PBEsol gives the Zn impurity on the (100) surface of Cu in Fm3̄m, No. 225 (non-reconstructed (9 1̄ 1) slab, steps ∥ [011], 11.4 Å terraces, 7.6 Å of step per Zn atom) (remark: the same calculation in r2SCAN+rVV10 missed its lab check; the binding is too near zero to tell its sign) a terrace-to-step segregation energy (lowest-energy site on each, positive for enrichment at steps) of 0.02 eV, a change in step energy per unit length on moving Zn from the terrace to the step of -3 meV/Å, a log10 of the step-to-terrace site occupancy ratio (most stable site of each, dilute Boltzmann estimate at 25 °C) of 0.4, a log10 of the step-to-terrace site occupancy ratio (most stable site of each, dilute Boltzmann estimate at 200 °C) of 0.2 and a log10 of the step-to-terrace site occupancy ratio (most stable site of each, dilute Boltzmann estimate at 400 °C) of 0.2.

PBEsol predicts that atomic C_ads on the (111) face of Ir in Fm3̄m, No. 225 (unreconstructed stepped (332) surface with 12.5 Å wide terraces separated by close-packed, {111}-microfaceted B steps, one C every 8.1 Å along the step direction) (remark: the same calculation in r2SCAN+rVV10 missed its lab check) has a terrace-to-step segregation energy (lowest-energy site on each, positive for enrichment at steps) of 0.19 eV, a change in step energy per unit length on moving C from the terrace to the step of -23 meV/Å, a log10 of the step-to-terrace site occupancy ratio (most stable site of each, dilute Boltzmann estimate at 25 °C) of 3.2, a log10 of the step-to-terrace site occupancy ratio (most stable site of each, dilute Boltzmann estimate at 200 °C) of 2.0 and a log10 of the step-to-terrace site occupancy ratio (most stable site of each, dilute Boltzmann estimate at 400 °C) of 1.4.

LDA on rescaled PBEsol geometries gives the Mo impurity on the (111) surface of Rh in Fm3̄m, No. 225 (unreconstructed stepped (332) surface with 12.3 Å wide terraces separated by close-packed, {111}-microfaceted B steps, one Mo every 8.0 Å along the step direction) (remark: the same calculation in r2SCAN+rVV10 missed its lab check) a terrace-to-step segregation energy (lowest-energy site on each, positive for enrichment at steps) of 0.43 eV, a change in step energy per unit length on moving Mo from the terrace to the step of -54 meV/Å, a log10 of the step-to-terrace site occupancy ratio (most stable site of each, dilute Boltzmann estimate at 25 °C) of 7.3, a log10 of the step-to-terrace site occupancy ratio (most stable site of each, dilute Boltzmann estimate at 200 °C) of 4.6 and a log10 of the step-to-terrace site occupancy ratio (most stable site of each, dilute Boltzmann estimate at 400 °C) of 3.2.